DFT results

crystal, space group, case, theory, remark, result
low-density a-InGaZnO4 model with ρ = 5.24 g·cm⁻³, -, "O atom (bonded to 1 In and 2 Ga at 1.86 to 2.17 Å), melt-quench model no. 6, without defects", r2SCAN with semicore states, such values missed their lab check; a learned potential made the glass, ¹⁷O quadrupolar coupling constant C_Q 4.67 MHz
monoclinic HfO2, P21/c, "interstitial Mo, net spin 1 μB at charge -3 and 0 μB at charge -4", HISS, one charge is never the lowest (negative U); this method missed its lab check, charge-state transition level (3-/4-) referenced to the VBM 6.38 eV; charge-state transition level (3-/4-) under the CBM 0.20 eV
polar orthorhombic Hf0.5Zr0.5O2 (space group 29) with a cation-site Te fraction of 3.12%, -, "zero stress, single Zr16Hf15TeO64 SQS, homogeneous polarization switching via the tetragonal phase", HSE06 on r2SCAN+rVV10 geometries, not checked against measurements, barrier height for polarization switching 65.4 meV per formula unit
"Si3≡C• dangling bond near the SiO2/4H-SiC polar-face interfaces, model 2", -, "0.9 Å from the SiO2/4H-SiC(000-1) C-face interface (interface 2), on the 4H-SiC side", HISS, one site in one model; the same calculation in HSE06 failed its lab check, defect level (0/-1) above EV of 4H-SiC 2.20 eV
Re, No. 194, substitutional W atom (W_Re), optB86b-vdW on r2SCAN geometries, not checked against measurements, "dissolution energy of W, referenced to bulk W 0.49 eV"
the aqueous equilibrium [Zn(C2H3O2)(H2O)5]⁺ + C2H3O2⁻ ⇌ [Zn(C2H3O2)2(H2O)4] + H2O, -, "ligand, in any protonation state: acetate", LC-ωPBE-D3(BJ)/SMD//B3LYP-D4 with no outer waters, the same calculation in ωB97M-V/SMD missed its lab check; the method's mean absolute error on like measurements is 8.8 log units, log10 of the association constant at 25 °C 5.0
elementary step IrH(PF3)* → Ir(PF3)* + H* at the Al/Ir-terminated (110) surface of IrAl, -, -, harmonic transition-state theory on RPBE//rev-vdW-DF2, -, log10 k_fwd (s⁻¹) at 200 °C 9.6; log10 k_fwd (s⁻¹) at 300 °C 10.3; log10 k_fwd (s⁻¹) at 400 °C 10.8; base-10 logarithm of the per-site reverse rate constant in s⁻¹ at 300 °C and unit coverages 11.0
4H-SiC, P63mc, "interstitial H next to interstitial O, 4H polytype, charge +1, Cs symmetry, local vibrational mode: the highest of 7, mainly a stretch of C-H", RPBE at r2SCAN's lattice, -, mode frequency (harmonic) 2939 cm-1
"hydroxylated anatase TiO2(001), with 4.7 terminal OH per nm²", -, "Ti atom (in Cl2HOTi; bonded to O and 2 Cl, and to 2 O of the surface) of the adsorbed product of the step O-TiCl3* + H2O → O-TiCl2(OH)* + HCl (earlier: TiCl4 binds at O-H and loses Cl as HCl), coverage 0.78 per nm²", HSE06 ΔSCF on r2SCAN+rVV10 geometries, "its lab check passed, but had no case like this; the real surface's full reconstruction is left out; its calibration, in a metal, may not carry over; the product may have lower forms; less sure, as electrons probably drifted into a level that the hole pulls down; less sure for a transition metal in a compound", BE(Ti 2p3/2) relative to E_vac of the surface prior to adsorption (single-line experimental calibration) 463.68 eV
the gas-phase dissociation Ir(MeCp)(cod)⁻ → Ir(MeCp)⁻ + cod, -, "cod: 1,5-cyclooctadiene", ωB97M-V//ωB97X-D3(BJ), not checked against measurements; the ion is at best metastable, dissociation energy at 0 K 3.36 eV
Ag(2 ML)/W(110) (pseudomorphic), -, -, GGA-PBEsol, the added element's arrangement is assumed, workfunction 4.4 eV
pristine Cu(111), -, "reaction [C6H6N]* + Hf(OtBu)4 → OtBu* + [C6H6N]Hf(OtBu)3 (Hf(OtBu)4 = tetrakis(tert-butoxo)hafnium) at a full inhibitor layer of aniline (bound by aniline → C6H6N* + ½ H2; 5.4 per nm²), surface cell area 1.48 nm²", optB88-vdW//r2SCAN+rVV10, "not checked against measurements; a surface atom is drawn up, over an unknown barrier; an inhibitor lifts off the surface, over an unknown barrier; an unconfirmed saddle", transition-state energy relative to the separated reactants 0.87 eV; activation energy Ea referenced to the adsorbed state 1.89 eV
gaseous TaF3, -, name: tantalum trifluoride, ωB97M-V without VV10//ωB97X-D3(BJ), -, magnitude of the dipole moment 0.00 D
diamond cubic Si, Fd-3m, "Mo on Si's site, charge -1, spin 1/2, about D2d symmetry, nucleus: Si with 4 Si at 2.35 to 2.36 Å, 5.94 Å from the atom with the most spin, mean of 4 alike", HSE, the isotropic part lacks core polarization, isotropic ²⁹Si hyperfine parameter A_iso -1.25 MHz; A_dip(²⁹Si) (A∥ = A_iso + 2A_dip) -0.30 MHz
gas-phase reaction Si5H12 → Si(SiH3)3 + SiH3, -, -, ωB97M-V//PBE0-D3(BJ), -, bond dissociation enthalpy (BDE) at 298 K 309.2 kJ mol⁻¹; ΔG_rxn at 298 K and 1 bar 257 kJ mol⁻¹; ΔG_rxn at 500 K and 1 bar 220 kJ mol⁻¹; ΔG_rxn at 700 K and 1 bar 184 kJ mol⁻¹
OH-terminated amorphous SiO2 (4.1 OH nm⁻²), -, "(cyclopentadienyl)tris(dimethylamido)hafnium adsorbed on a full inhibitor layer of bis(dimethylamino)dimethylsilane (bound by SiMe2(NMe2)2 + H* → SiC4H12N* + C2H7N; 2.1 per nm²), surface cell area 1.45 nm²", transition-state theory on HSE06-D3(BJ)//r2SCAN+rVV10, not checked against measurements; one patch of a glass that a learned potential made; the slab has a lower form; with estimated vibrations, Arrhenius Ea for molecular desorption at 250 °C 0.74 eV; log10 of the first-order rate constant for molecular desorption in s⁻¹ at 150 °C 10.2; log10 of the first-order rate constant for molecular desorption in s⁻¹ at 250 °C 11.9; log10 of the first-order rate constant for molecular desorption in s⁻¹ at 350 °C 13.1
H3O⁺-assisted Ge–Si bond oxidation by H2O2 in aqueous solution for the Ge(SiH3)(OH)2-SiH3 cluster model of SiGe, -, "nonconcerted oxidation, 3 additional explicit H₂O, 1 M preformed etchant complex", LC-ωPBE-D3(BJ)/SMD//B3LYP-D4, this method missed its lab check, "Gibbs free energy of association of the separated reactants into the reactant complex at 25 °C 3.6 kJ mol⁻¹; free energy of INT1 (bond still intact) relative to isolated reactants at 25 °C 75.7 kJ mol⁻¹; Gibbs free energy change ΔG on going from the separated reactants to the second TS (Ge–Si scission) at 25 °C 101.8 kJ mol⁻¹; free-energy change at 25 °C from the separated reactants to the second intermediate (in which the bond is broken and the site left vacant) 32.0 kJ mol⁻¹; Gibbs energy of the third transition state relative to the separated reactants (Ge-O forms, O-O breaks and 2 H transfers, 25 °C) 101.8 kJ/mol; ΔG(separated reactants → product complex) at 25 °C -447.9 kJ mol⁻¹"
Al3Sc, Pm-3m, "free-standing 1.3 nm thick (110) film, 9 atomic layers, both faces Al-terminated, 300 K, current along [1-10]", PBEsol on rescaled r2SCAN geometries, not checked against measurements, width-normalized ballistic conductance at ΔEF = -0.2 eV 7.27 G₀/nm; width-normalized ballistic conductance at ΔEF = -0.1 eV 8.09 G₀/nm; width-normalized ballistic conductance at ΔEF = +0.1 eV 7.02 G₀/nm; width-normalized ballistic conductance at ΔEF = +0.2 eV 7.02 G₀/nm
the aqueous cleavage of the Si-O bond of Si(OH)2-O in the ring Si(OH)2O(SiH2O) (a cluster model of strained SiO2) by OH⁻, -, "3 further explicit waters, etchant at 1 mol/L, associative path", DLPNO-CCSD(T)/CBS//B3LYP-D4 plus ωB97M-V/SMD solvation, this method missed its lab check, activation free energy at 25 °C (largest rise from the reactants or any earlier minimum) 47.1 kJ mol⁻¹; per-bond log10 TST rate (rate in s⁻¹) for 1 M etchant at T = 25 °C 4.6
ordered Sc0.125Al0.875N, No. 8, "B substituting for N (B_N), atomically ordered alloy, substitution at the 2a Wyckoff site, 4 neighbouring Al atoms, average site–Al distance 1.94 Å", r²SCAN, -, "dNN(B–N) at q = +4 1.48 angstrom; off-center distance of the B dopant, charge state +4 1.91 angstrom; dNN(B–N) at q = +3 1.41 angstrom; off-center distance of the B dopant, charge state +3 0.74 angstrom"
single Co atom on freestanding 1H-WS2 monolayer with one S vacancy in the top S layer, -, "binding site reached from above, in-plane periodic sheet, 80 atoms per cell excluding the adatom", r2SCAN+rVV10, -, "top filled electronic level, measured from the vacuum level on the side where the atom sits -5.37 eV; absolute LUMO level on the vacuum scale, atom side -4.27 eV"
gas-phase reaction SiCl3N(C(CH3)(NCH3))(CH3) → SiCl3NC(CH3)(NCH3) + CH3, -, -, ωB97M(2)//PBE0-D3(BJ), not checked against measurements, ΔH_298K of reaction 367.6 kJ mol⁻¹
bixbyite In2O3, -, "Si substituting for In neighboring Al substituting for In (Si_In–Al_In), defect charge +1, sites: In (6 × O at 2.18 Å) and In (6 × O at 2.13–2.23 Å)", r²SCAN, such values missed their lab check, "O 1s binding energy shift from the defect-free crystal in the initial-state approximation, for one atom 1.4 Å from the defect centre (lower value of 2 site types at this distance) -0.48 eV; initial-state O 1s core-level binding energy shift relative to the pristine crystal for an atom 1.4 Å from the defect center (higher value of 2 inequivalent site types at that distance) 0.05 eV; O 1s binding energy shift from the defect-free crystal in the initial-state approximation, for one atom 2.5 Å from the defect centre (lower value of 2 site types at this distance) 0.25 eV; initial-state O 1s core-level binding energy shift relative to the pristine crystal for an atom 2.5 Å from the defect center (higher value of 2 inequivalent site types at that distance) 0.72 eV; initial-state O 1s BE shift vs. pristine bulk (one atom, 2.6 Å from defect center) 0.44 eV; initial-state O 1s BE shift vs. pristine bulk (one atom, 2.7 Å from defect center) 0.01 eV"
Rh, No. 225, "one iodine atom captured by a single vacancy, nearest neighbors of I: 12 Rh", r²SCAN, -, shortest iodine-rhodium distance 2.75 angstrom; d(I–V_Rh) with the vacancy at the nearest ideal Rh site 0.00 angstrom
"gaseous N,N'-dimethylacetamidine (HMe-amd)", -, "N atom (bonded to H and 2 C), gas phase, single molecule", r2SCAN ΔSCF on r2SCAN+rVV10 geometries, -, "N 1s binding energy (referenced to the vacuum level, calibrated to one measured line) 405.14 eV; N 1s XPS peak shift in binding energy, referenced to N with 3 bonded H neighbours in NH3 vapour -0.38 eV; N 1s CLS in the initial-state approximation, relative to N bonded to 3 H in an isolated NH3 molecule 0.97 eV; N 1s core-level shift minus its initial-state part, relative to N bonded to 3 H in gas-phase NH3 -1.35 eV"
adsorbed CH3N(CH2)CHCHNCH3 on Co/Si-terminated CoSi(100), -, -, r2SCAN+rVV10//rev-vdW-DF2, the same calculation in rev-vdW-DF2 missed its lab check; the slab's lower magnetic state isn't used, "formation energy referenced to gas-phase CH4, NH3 and H2 4.97 eV"
reaction Co(tmeda)* → Co* + tmeda* on Si-terminated CoSi2(111), -, tmeda: tetramethylethylenediamine, rev-vdW-DF2, this method puts whole depositions too far uphill, reaction energy at infinite separation of the adsorbed species 0.13 eV
tetragonal perovskite BaTiO3, -, Cr interstitial (Cr_i), r2SCAN with HSE06 band edges, the perfect host is probably unstable at 0 K; a lower state may be missing; less sure for a partly filled d or f shell; an unsure finite-size correction; a charge may not be stable; the host's gap is unsure, charge-state transition level (6+/5+) referenced to the VBM 0.58 eV; charge-state transition level (6+/5+) under the CBM 2.72 eV
a-In–Ga–Zn–O with cation ratio In:Ga:Zn = 3:2:1, -, "Ga atom (bonded to 4 O; 3.86 Å from the defect) at an O vacancy (charge +2; the missing O was bonded to 2 In and 1 Ga; nearest metals In at 2.0 Å, In at 2.4 Å, Ga at 2.6 Å, Ga at 3.0 Å and Ga at 3.4 Å)", LAK on r2SCAN geometries, "such values missed their lab check; a learned potential made the glass; the sign means little, as η is near 1", quadrupole interaction constant C_Q of the ⁷¹Ga nucleus -28.9 MHz
SiCl on the silicon-terminated (021) surface of C49-phase TiSi2 (lattice parameters a < c < b), -, -, RPBE//rev-vdW-DF2, the same calculation in rev-vdW-DF2 missed its lab check, "formation energy referenced to gas-phase SiH4, HCl and H2 -1.09 eV"
pristine TiN(100), -, "reaction [C2H3O2]* + Ru(PhEt)(Et-chd) → [C2H3O2]Ru(PhEt)* + Et-chd (Ru(PhEt)(Et-chd) = (1-ethyl-1,4-cyclohexadiene)(ethylbenzene)ruthenium) at a full inhibitor layer of acetic acid (bound by AcOH → C2H3O2* + ½ H2; 5.6 per nm²), lateral cell area 1.78 nm², under 10 Pa of gas", transition-state theory on r2SCAN+rVV10, "not checked against measurements; from a constrained structure, not a true saddle; its electronic state is in doubt; the final products' energy is unknown; with estimated vibrations", "log10 of the net rate per site in s⁻¹ at 150 °C, for this reaction in the absence of competing ones -56.6; log10 of the net rate per site in s⁻¹ at 250 °C, for this reaction in the absence of competing ones -46.0; log10 of the net rate per site in s⁻¹ at 350 °C, for this reaction in the absence of competing ones -38.8"
hexagonal GaN, -, "missing N atom neighboring O substituting for N (V_N–O_N), ground-state configuration in each charge state", DD-r2SCAN, not checked against measurements, "lowest eigenvalue of the elastic dipole tensor in charge state 0 (positive for lattice expansion) -9.4 eV; P2 (q = 0), elastic dipole tensor eigenvalue with P1 ≤ P2 ≤ P3 (positive for expansion) -7.2 eV; largest eigenvalue of the defect force-dipole tensor at charge 0 (positive when the defect expands the lattice) 10.3 eV"